FrLiMgTe2 [I-4m2] by HSE06 → ΔEf -1.20 eV/atom
Ti8Co2PdSb4 [C2], Hf substituting for Ti, 1 in 16 by HSE06 → electronic density of states near the Fermi level (within about 0.4 eV) 0.536 states/eV per atom
KLaSiSe4 [P2_1], neutral Se-site vacancy (V_Se) (site 1 of 4), 28-atom supercell, elemental reference states by SevenNet-l3i5 (machine-learned potential) → formation enthalpy 2.02 eV
InAl4As4Sb [R3m] by PBEsol → lowest ω_opt(Γ) (< 0 if imaginary) 37.46 cm-1
silicon telluride (Si2Te3), neutral Si-site vacancy (V_Si) (4-fold site) in a sheet, 30-atom simulation cell, Si-rich chemical potentials by r2SCAN → formation enthalpy 0.30 eV
CdZn3O4 [P21], F substituting for O (site 1 of 4), 1 in 16 by SevenNet-l3i5 (machine-learned potential) → substitution energy E_sub -0.79 eV
yttrium tetraboride (YB4) [P4/mbm], Ta-on-Y substitution (Ta_Y), 1/8 substitution by PBEsol → substitution energy E_sub 3.77 eV
W2MoCo3 [Pmm2] by r2SCAN → mean atomic volume 13.0 Å³ per atom
LaRuGeSi2 [I4mm] by optB86b-vdW → electronic density of states near the Fermi level (within about 0.4 eV) 0.381 states/eV per atom
Rh4InSn6 [I-42m] by WC → electronic density of states near the Fermi level (within about 0.4 eV) 0.382 states/eV per atom
Y2CuTe [P21/m], Cd substituting for Cu, 1 in 8 by r2SCAN → unit-cell parameter a 4.121 Å, length of lattice vector b 4.372 Å, unit-cell edge length c 11.72 Å, average nearest-neighbor distance at the 9-coordinate dopant site 3.077 Å, ΔV/V (per-atom volumes) 1.647 %
W4MoC5 [P-6m2], O substituting for C (site 1 of 3), 20% O by PBEsol+DMFT → largest persistent d-electron local moment in the paramagnet 0.051 μ_B, largest unscreened (instantaneous) d-shell local moment 1.704 μ_B
La3Ga3Al [P-1], neutral La vacancy (next to 7 Ga and 4 La), 28-atom cell by LDA → electronic density of states near the Fermi level (within about 0.4 eV) 0.732 states/eV per atom
Rh2Pd [I4/mmm], Ni-on-Rh substitution (Ni_Rh), 1/18 substitution by AM05 (remark: doubtful: it includes the strain energy of another functional's geometry) → substitution energy E_sub 0.22 eV
TiPd2 [I4/mmm], Sb-on-Pd substitution (Sb_Pd), 1/18 substitution by LDA → electronic density of states near the Fermi level (within about 0.4 eV) 0.588 states/eV per atom
Sr3Cr2O8 [C2], (100)-oriented surface, 12.9 Å thick by r2SCAN → electronic density of states near the Fermi level (within about 0.2 eV) 0.344 states/eV per atom, spin polarisation in the vicinity of the Fermi level 100 %, largest local spin magnetic moment μ_spin 1.121 μ_B